Calculated properties

La2PdCuSi2 (lanthanum palladium copper silicide) in P-6m2, No. 187 was studied in r2SCAN meta-GGA, where its permittivity at 633 nm (ε1) equals -3.9 and its permittivity at 633 nm (ε2) equals 8.6.
Within HSE06 hybrid DFT, Sr2ScSb2 (strontium scandium antimonide) in Ibam, No. 72 is found to have a theoretical band gap of 0.40 eV.
intermetallic TaCuAl2 in P4/mmm, No. 123 was studied in r2SCAN meta-GGA, where its shear modulus equals 98.4 GPa, its Young's modulus equals 244 GPa, its Poisson ratio equals 0.24, its density equals 8.44 g/cm³, its hydrostatic bulk modulus equals 155 GPa and its universal anisotropy index equals 0.07.
Within r2SCAN meta-GGA, TiAg3Au6 in P21/m is found to have a states at Fermi level with spin-orbit coupling of 0.35 per eV per atom.
Within r2SCAN+rVV10, Cs2NbI4F2 in I4/mmm, No. 139 is found to have an electrons per atom (filled shells, Cs 5p) of 6.0, a band centre from the valence band top (filled shells, Cs 5p) of -8.02 eV, an electrons per atom (filled shells, Nb 4d) of 3.1, a band centre from the valence band top (filled shells, Nb 4d) of -3.38 eV, an electrons per atom (filled shells, I 5p) of 5.4 and a band centre from the valence band top (filled shells, I 5p) of -2.05 eV.
Within r2SCAN meta-GGA, intermetallic Fe5RhPd4 in P4/mmm, No. 123 is found to have a nearest neighbours (Fe–Rh) of 2.59 Å and a nearest neighbours (Fe–Pd) of 2.67 Å.
Within r2SCAN meta-GGA, intermetallic CaLa2Zn9 in R-3m, No. 166 is found to have a unscreened plasma energy of free electrons of 4.45 eV, a lowest plasmon of 11.81 eV, a plasmonic quality −ε1/ε2 at 633 nm of 0.47, a sunlight absorbed by an opaque piece of 30 %, a daylight through a 10 nm film of 21 % and a width of hyperbolic range of 0.00 eV.
Within r2SCAN+rVV10, (ClO2)RhF5 in P21/c, No. 14 is found to have a field gradient Vzz (Rh) of -17.0 ×10²¹ V/m², a field gradient's asymmetry (Rh) of 0.62, a field gradient Vzz (Cl) of -18.7 ×10²¹ V/m², a field gradient's asymmetry (Cl) of 0.36, a quadrupole coupling size (Cl) of 37.0 MHz and a highest NQR line (Cl) of 18.9 MHz.
intermetallic Cu3Ag in P21/m, No. 11 was studied in r2SCAN meta-GGA, where its field gradient Vzz (Ag) equals -0.79 ×10²¹ V/m² and its field gradient's asymmetry (Ag) equals 0.64.
Within r2SCAN+U, CsRb2CeCl6 (cesium rubidium cerium chloride) in P21/c, No. 14 is found to have an energy above hull of 28 meV/atom and a density of 2.91 g/cm³.
intermetallic CaYPt2 in Amm2, No. 38 was studied in r2SCAN meta-GGA, where its mean Bader basin volume (Ca) equals 13.0 Å³, its mean Bader basin volume (Y) equals 15.7 Å³ and its mean Bader basin volume (Pt) equals 30.4 Å³.
AgAlSe2 (silver aluminum selenide) in P3m1, No. 156 was studied in r2SCAN meta-GGA, where its electron mass (in the ab plane) equals 0.18 m_e and its electron mass (along c) equals 0.16 m_e.
intermetallic LaNiPtSn2 in P21/m, No. 11 was studied in r2SCAN meta-GGA, where its interband ε2 (3 eV) equals 11 and its interband ε2 (5 eV) equals 8.1.
intermetallic Mo2CuGa5 in P-4m2, No. 115 was studied in r2SCAN meta-GGA, where its absorption of a small sphere in water (400 to 700 nm) equals 6.5 μm²/μm³ and its absorption of a small sphere in water (700 to 1350 nm) equals 2.0 μm²/μm³.
Rb3ThNp3Se8 (rubidium thorium neptunium selenide) in C2/m, No. 12 was studied in r2SCAN+rVV10, where its formation energy equals -1.79 eV/atom.
Within r2SCAN+rVV10, double perovskite Cs2BiCuCl6 is found to have a formation energy of -1.63 eV/atom.